Formula, Case, Method, Remark, Result
freestanding (-111)-oriented monoclinic Hf0.5Zr0.5O2 (P21/c) thin film with a thickness of 6 cation layers, "Hf and Zr in alternate planes, 2×1 cell, bare, doped with 1 Si for Hf per 88 Å² cell, dopants in the middle layers", PBEsol on r²SCAN+rVV10 geometries, not checked against measurements, Si incorporation energy with uptake of α-cristobalite SiO2 and release of monoclinic HfO2 2.089 eV per Si; absolute value of the change in the vacuum potential jump on dopant incorporation 0.16 eV
polar o-phase (Pca21) ZrO2 (111) film with 6 layers of metal ions and vacuum on both sides, "polar axis: c, cell: 1×2 (92 Å²), adsorbates per cell: 2 OH⁻ on the positive face and 2 H⁺ on the negative, doping per cell: 1 Si_Zr, dopant position: outermost cation layer of the negative face", r²SCAN on r²SCAN+rVV10 geometries, not checked against measurements, Si incorporation energy with uptake of α-cristobalite SiO2 and release of monoclinic ZrO2 0.679 eV per Si
a free-standing (110) film of 6 cation layers cut from rutile (P42/mnm) GeO2, "2×1 cell, bare, doped with 1 Si for Ge per 36 Å² cell, dopants in the second cation layer", r²SCAN on r²SCAN+rVV10 geometries, not checked against measurements, solution energy (taking up α-cristobalite and giving off rutile GeO2) 0.632 eV per Si; doping-induced change in the vacuum level difference (dopant-side surface minus opposite surface) 0.06 eV
polar o-phase (Pca21) HfO2 (010) film with 6 layers of metal ions and vacuum on both sides, "2×1 surface supercell, polar axis c, bare, 1 Si on the Hf sublattice per 53 Å² cell, dopants in the middle layers", PBEsol on r²SCAN+rVV10 geometries, not checked against measurements, Si incorporation energy with uptake of α-cristobalite SiO2 and release of monoclinic HfO2 0.928 eV per Si
6-cation-layer unsupported (101) slab of anatase TiO2 (space group I41/amd), "p(2×1), clean surfaces, 1 Si on Ti sites per 39 Å², dopants one cation layer below the surface", r²SCAN on r²SCAN+rVV10 geometries, not checked against measurements, solution energy (taking up α-cristobalite and giving off rutile TiO2) 0.964 eV per Si; doping-induced change in the vacuum level difference (dopant-side surface minus opposite surface) 0.00 eV